Crystal, Symmetry, System, Functional, Remark, Result
monoclinic TaKO3, "C2/m, monoclinic", "Ge_{Ta}, 1-in-6 replacement", GGA-PBEsol, -, net spin moment of the cell 1 μB; largest spin moment on one atom 0.542 μB
rhombohedral LaCaPTe, "R3m, rhombohedral", "neutral V_{La}, 28-site supercell", DFT-LDA, doubtful, net spin moment of the cell 0.000 μB
rhombohedral Zn5Hg2S6Te, "R3m, rhombohedral", "Bi_{S} (site 2 of 6), 1-in-18 replacement", optB88-vdW, doubtful, net spin moment of the cell 0.432 μB; largest spin moment on one atom 0.179 μB
Ag6TaNbTe8, P-4m2, "Pb substituting for Ag (site 1 of 3), 1 in 12", LAK, -, net spin moment of the cell 1 μB; largest spin moment on one atom 0.504 μB
monoclinic Al2Ga6P3As5, "Pm, monoclinic", "neutral V_{As} (site 1 of 5), 32-site supercell", GGA-PBEsol, doubtful, net spin moment of the cell 0.183 μB; largest spin moment on one atom 0.020 μB
rhombohedral Cd5Mg2Te7, "R3m, rhombohedral", "Sb_{Te} (site 6 of 7), 1-in-21 replacement", GGA-PBEsol, "doubtful: the moment doesn't fit the electron count, so bands are partly filled on this k-mesh", net spin moment of the cell 0.541 μB; largest spin moment on one atom 0.089 μB
C2NH8Br, P21/m, "Te substituting for Br, 1 in 4", PBEsol+SOC, "doubtful: the moment doesn't fit the electron count, so bands are partly filled on this k-mesh", "net spin moment of the cell 0.853 μB; largest spin moment on one atom 0.347 μB; largest orbital moment on one atom, in size 0.213 μB"
hexagonal Cd3SeTe2, "P63mc, hexagonal", "Sb_{Te} (site 2 of 2), 1-in-12 replacement", r2SCAN+D3(BJ), "doubtful: the moment doesn't fit the electron count, so bands are partly filled on this k-mesh", net spin moment of the cell 0.536 μB; largest spin moment on one atom 0.133 μB